Simulation summary

r2SCAN+U run on orthorhombic GdMn₂O₅ [Pbam] finished: shear modulus = 87 GPa, Young's modulus = 223 GPa
r2SCAN+rVV10 run on tetragonal AgAu₄ [I4/m] finished: shear modulus = 27 GPa, Young's modulus = 77 GPa
r2SCAN+rVV10 run on orthorhombic La₂Te₂S [Pnma] finished: shear modulus = 32 GPa, Young's modulus = 81 GPa
r2SCAN run on MgZn3O4 [Pmn21] finished: shear modulus = 44 GPa, Young's modulus = 119 GPa
r2SCAN run on orthorhombic Lu₂O₃ [Pnma] finished: shear modulus = 68 GPa, Young's modulus = 180 GPa [experiment: Lu2O3 (Ia-3): Young's modulus 200 GPa (ceramic); Lu2O3 (Mn2O3 type, Ia-3): shear modulus 69.31 GPa (polycrystal, 293 K, 96% dense, resonance)]
r2SCAN run on cubic ordered HgSe₀.₈₇₅S₀.₁₂₅ [F-43m] finished: shear modulus = 13 GPa, Young's modulus = 36 GPa
r2SCAN run on monoclinic Ca₃Zn₂P₄ [C2/m] finished: shear modulus = 41 GPa, Young's modulus = 102 GPa
r2SCAN+rVV10 run on tetragonal Sc₄Te₅ [I4/m] finished: shear modulus = 37 GPa, Young's modulus = 91 GPa
r2SCAN run on V5Ge3 [I4/mcm], no spin finished: shear modulus = 111 GPa, Young's modulus = 279 GPa
r2SCAN run on tetragonal Cu₂₄Ti₄OsMo₃Se₃₂ [I-42m] finished: shear modulus = 22 GPa, Young's modulus = 55 GPa
r2SCAN+rVV10 run on monoclinic ZrSeS [P2₁/m] finished: shear modulus = 24 GPa, Young's modulus = 58 GPa
r2SCAN+D4 run on orthorhombic Bi₂SiO₅ [Cmc2₁] finished: shear modulus = 53 GPa, Young's modulus = 131 GPa
r2SCAN run on ErPt7 [Fm-3m] finished: shear modulus = 63 GPa, Young's modulus = 174 GPa
r2SCAN+rVV10 run on orthorhombic LiBaYTe₃ [Cmcm] finished: shear modulus = 20 GPa, Young's modulus = 52 GPa
r2SCAN run on rhombohedral Y₄HfN₄ [R-3m] finished: shear modulus = 68 GPa, Young's modulus = 176 GPa
r2SCAN run on orthorhombic Rb₂Au₃ [Immm] finished: shear modulus = 16 GPa, Young's modulus = 41 GPa
r2SCAN+rVV10 run on cubic CuBC₄N₄ [P-43m] finished: shear modulus = 6 GPa, Young's modulus = 18 GPa
PBEsol run on orthorhombic V₁₂CuGe₃ [Pmmm] finished: shear modulus = 67 GPa, Young's modulus = 181 GPa
r2SCAN run on monoclinic NiRhAs₆ [C2/m] finished: shear modulus = 67 GPa, Young's modulus = 168 GPa
r2SCAN run on In2Ti2O7 [C2/m] finished: shear modulus = 46 GPa, Young's modulus = 124 GPa
r2SCAN run on ZrNb2C3 [P-3m1] finished: shear modulus = 203 GPa, Young's modulus = 492 GPa
r2SCAN run on rhombohedral Sc₂Ti₂N₃ [R-3m] finished: shear modulus = 129 GPa, Young's modulus = 319 GPa
r2SCAN run on monoclinic Fe₂AsS₃ [Pm] finished: shear modulus = 116 GPa, Young's modulus = 273 GPa
r2SCAN+U run on monoclinic AlCrW₂O₈ [P2/c] finished: shear modulus = 107 GPa, Young's modulus = 279 GPa
r2SCAN+rVV10 run on rhombohedral CdGa₄As₄Se [R3m] finished: shear modulus = 38 GPa, Young's modulus = 97 GPa
r2SCAN run on TaMoN2 [Pmmn] finished: shear modulus = 173 GPa, Young's modulus = 446 GPa
r2SCAN+U run on orthorhombic Co₂FeO₄ [Imma] finished: shear modulus = 75 GPa, Young's modulus = 197 GPa
r2SCAN+rVV10 run on rhombohedral Ca₃TeO₆ [R-3] finished: shear modulus = 51 GPa, Young's modulus = 132 GPa
r2SCAN+rVV10 run on tetragonal Sr₂Sb [I4/mmm] finished: shear modulus = 23 GPa, Young's modulus = 55 GPa
r2SCAN run on hexagonal Y₅Ir₁₉P₁₂ [P-62m] finished: shear modulus = 75 GPa, Young's modulus = 203 GPa
r2SCAN run on rhombohedral GdBiTe₃ [R3m] finished: shear modulus = 15 GPa, Young's modulus = 36 GPa
r2SCAN run on trigonal HgPt₂S₃ [P-3m1] finished: shear modulus = 27 GPa, Young's modulus = 71 GPa